The carbon-fluorine pair (CSi–FC) in 4H-carborundum [No. 186] (on h-site Si and k-site C, then h-site C and h-site Si after taking an electron, spin moment 1 μB for charge -2 and 0 μB for charge -3, metastable state at charge -3) was studied in HSE06 (remark: one charge is never the lowest (negative U)), where its transition level ε(3-/2-) measured from the VBM equals 3.10 eV and its transition level ε(3-/2-) measured down from the CBM equals 0.04 eV.

A lead-for-zinc substitution (PbZn) in cubic zinc monosulfide (minimum-energy configuration at every charge state) was studied in DD-r2SCAN (remark: not checked against measurements), where its transition level ε(0/+) measured from the VBM equals 1.35 eV, its pressure coefficient of the energy separation from the VBM up to the (+1/0) level equals 12 meV/GPa and its pressure derivative of the (+1/0) level depth below the conduction-band minimum equals 50 meV/GPa.

Within HSE06, the hafnium-fluorine pair (Hf_In–F_i) in indium gallium zinc oxide [No. 10] (ordered cation arrangement, at the In site with 6 O nearest neighbours, mean distance 2.19 Å, net magnetization 1 μB in charge state +1 and 0 μB in charge state 0, metastable structure in charge state 0) is found to have a transition level ε(0/+) measured from the VBM of 1.30 eV and a donor ionization energy (0/+) of 1.72 eV.

Si on Bi's site in rhombohedral Bi2Se3 [R-3m] was studied in DD-RSH-CAM + a hydrogenic model with r2SCAN's band mass (remark: spin-orbit coupling matters here, and is left out; this method missed its lab check), where its transition level ε(0/+) measured from the VBM equals 0.75 eV and its donor ionization energy (0/+) equals 0.00 eV.

Within HISS, the aluminum-carbon pair (AlSi–CSi) in β-trisilicon tetranitride (total spin moment of 1 μB in the 0 charge state and 0 μB in the -1 charge state, with a metastable structure in the 0 charge state) (remark: this method missed its lab check) is found to have an acceptor ionization energy (-/0) of 1.33 eV and a transition level ε(-/0) measured down from the CBM of 5.30 eV.

Within HISS, N on O's site in hexagonal La2O3 [P-3m1] (net spin 2 μB at charge +3 and 1 μB at charge +2) (remark: one charge is never the lowest (negative U); this method missed its lab check) is found to have a transition level ε(2+/3+) measured from the VBM of 2.08 eV and a transition level ε(2+/3+) measured down from the CBM of 3.81 eV.

Within G0W0 from r2SCAN + r2SCAN relaxation energies, a carbon-for-indium substitution (CIn) in ordered In0.25Al0.75As [No. 215] (alloy with an ordered atomic arrangement) (remark: not converged with the cell's size; not checked against measurements) is found to have a transition level ε(0/+) measured from the VBM of 1.50 eV and an acceptor ionization energy (-/0) of 1.83 eV.

A sulfur-for-oxygen substitution (SO) in quartz (silicon(IV) oxide) [No. 154] was studied in r2SCAN with HSE06 band edges (remark: an unsure finite-size correction; the carriers may be the host's own; a charge may not be stable; the host's gap may be too narrow), where its transition level ε(+/2+) measured from the VBM equals 0.45 eV and its transition level ε(+/2+) measured down from the CBM equals 7.35 eV.

Within r2SCAN with HSE06 band edges, a carbon-for-sulfur substitution (CS) in ordered ZnSe0.25S0.75 [No. 215] (alloy with an ordered atomic arrangement) (remark: a charge may not be stable; the host's gap may be too narrow) is found to have a transition level ε(2+/3+) measured from the VBM of 0.19 eV, a transition level ε(2+/3+) measured down from the CBM of 2.84 eV, a transition level ε(0/2+) measured from the VBM of 0.26 eV and a transition level ε(0/2+) measured down from the CBM of 2.77 eV.

Within HISS, a tungsten-for-germanium substitution (WGe) in rutile germanium(IV) oxide [No. 136] (spin magnetic moments of 0 and 1 μB in charge states +2 and +1, respectively) (remark: this method missed its lab check) is found to have a transition level ε(+/2+) measured from the VBM of 1.95 eV and a transition level ε(+/2+) measured down from the CBM of 3.09 eV.

Within DD-r2SCAN, Mo on In's site next to interstitial F in bixbyite In2O3 [Ia-3] (in its lowest form at each charge) (remark: not checked against measurements) is found to have a transition level ε(0/+) measured from the VBM of 2.86 eV, a pressure coefficient of the energy separation from the VBM up to the (+1/0) level of 1 meV/GPa and a pressure derivative of the (+1/0) level depth below the conduction-band minimum of 35 meV/GPa.

Within HSE06, a titanium interstitial (Ti_i) in stibnite (diantimony trisulfide) (remark: a lower state may be missing; less sure for a partly filled d or f shell; the guest may have taken a host atom's site; this method missed its lab check) is found to have a transition level ε(0/3+) measured from the VBM of 1.20 eV and a transition level ε(0/3+) measured down from the CBM of 0.64 eV.

Within HSE06, a zirconium-for-magnesium substitution (ZrMg) in ordered Mg0.5Zn0.5Se [No. 115] (alloy with an ordered atomic arrangement) (remark: less sure for a partly filled d or f shell; the host's gap may be too narrow) is found to have a transition level ε(+/2+) measured from the VBM of 1.53 eV, a transition level ε(+/2+) measured down from the CBM of 1.42 eV, a transition level ε(0/+) measured from the VBM of 2.64 eV and a donor ionization energy (0/+) of 0.30 eV.

A substitutional iridium dopant (IrGe) in diamond-cubic germanium (minimum-energy configuration at every charge state) was studied in r2SCAN (remark: the spin is unsure; one charge would lose its carrier to a band), where its acceptor ionization energy (-/0) equals 0.44 eV, its pressure coefficient of the energy separation from the VBM up to the (0/-1) level equals 2 meV/GPa and its pressure derivative of the (0/-1) level depth below the conduction-band minimum equals 45 meV/GPa.

An iron interstitial (Fe_i) in B-diniobium pentoxide was studied in DD-RSH-CAM (remark: a lower state may be missing; less sure for a partly filled d or f shell; a charge may not be stable; this method missed its lab check), where its transition level ε(+/2+) measured from the VBM equals 4.28 eV, its transition level ε(+/2+) measured down from the CBM equals 0.53 eV, its transition level ε(0/+) measured from the VBM equals 4.49 eV and its donor ionization energy (0/+) equals 0.33 eV.

A ruthenium-for-silicon substitution (RuSi) in silicon carbodiimide nitride [No. 41] was studied in G0W0 from r2SCAN + r2SCAN relaxation energies (remark: less sure for a partly filled d or f shell; a charge may not be stable; the carriers may be the host's own; the host's gap may be too narrow; a doubtful quasiparticle; not converged with the cell's size; not checked against measurements), where its transition level ε(+/2+) measured from the VBM equals 0.41 eV.